DFT results

PBEsol gives antiperovskite Co3InN (spins ferromagnetic) a density of states within about 0.4 eV of the Fermi level of 0.798 states/eV per atom, a spin polarisation near the Fermi level of -37.26 % and a largest spin moment on one atom of 0.858 μB.
optB88-vdW predicts that spinel Ni3S4 (-1.5% uniaxial strain along [111]) has a density of states within about 0.4 eV of the Fermi level of 0.613 states/eV per atom.
LDA gives Pd5NiTe6 [#164] (on the lattice of Cr5NiTe6) a density of states within about 0.4 eV of the Fermi level of 0.485 states/eV per atom.
TPSS gives W2SeO9 [#123] (remark: doubtful: the average over energy may be far from the value at the Fermi level itself, and can even change the other way) a density of states within about 0.4 eV of the Fermi level of 0.309 states/eV per atom.
GFN1-xTB (tight binding) predicts that Pt2SSe3 [#6] (remark: doubtful: it relaxed to a cell whose proportions differ from the given one's by over 8%) has a density of states within about 0.4 eV of the Fermi level of 0.143 states/eV per atom and an energy relative to the P21/m order of 3.232 meV/atom.
PBEsol predicts that ScTaMn4 [#187] (+0.8% biaxial strain in the (0001) plane) has a density of states within about 0.4 eV of the Fermi level of 1.305 states/eV per atom, an energy relative to the unstrained cell of 1.684 meV/atom and a mean in-plane stress, positive in tension of 2.668 GPa.
PBEsol gives Ta5Cr3Al2C6 [#156] a density of states within about 0.4 eV of the Fermi level of 0.500 states/eV per atom, a spin polarisation near the Fermi level of 38.05 % and a largest spin moment on one atom of 1.600 μB.
rev-vdW-DF2 gives In3B3N5P [P-6m2] a density of states within about 0.4 eV of the Fermi level of 0.260 states/eV per atom.
r²SCAN predicts that ScBN2 [#164] has a density of states within about 0.4 eV of the Fermi level of 0.266 states/eV per atom.
r²SCAN predicts that TaNbO4 [#47] (-2.4% uniaxial strain along [010]) has a density of states within about 0.4 eV of the Fermi level of 0.423 states/eV per atom and a uniaxial stress, positive in tension of -10.60 GPa.
optB88-vdW gives Ta2Pt2SSe7 [#6] (+0.75% biaxial strain in the (001) plane) a density of states within about 0.4 eV of the Fermi level of 0.360 states/eV per atom.
r²SCAN predicts that Ta3NbC2 [P2/m] has a density of states within about 0.4 eV of the Fermi level of 0.271 states/eV per atom.
PBEsol predicts that Ti3VO8 [#12] (+1.5% biaxial strain in the (100) plane, other dimensions held) (remark: doubtful) has a density of states within about 0.4 eV of the Fermi level of 0.288 states/eV per atom and a spin polarisation near the Fermi level of 86.22 %.
LDA gives MnPtAs [#216] (spins ferromagnetic) a density of states within about 0.4 eV of the Fermi level of 0.311 states/eV per atom, a spin polarisation near the Fermi level of 79.58 % and a largest spin moment on one atom of 3.619 μB.
PBEsol gives Ge7C [#156] (+4.5% shear strain between [0001] and [1-100]) (remark: doubtful) a density of states within about 0.4 eV of the Fermi level of 0.128 states/eV per atom.
PBE gives Fe3CoNi2 [#12] (+3% biaxial strain in the (001) plane, other dimensions held) a density of states within about 0.4 eV of the Fermi level of 0.965 states/eV per atom, a spin polarisation near the Fermi level of -56.08 %, a largest spin moment on one atom of 2.733 μB, an energy relative to the unstrained cell of 25.14 meV/atom and a mean in-plane stress, positive in tension of 10.86 GPa.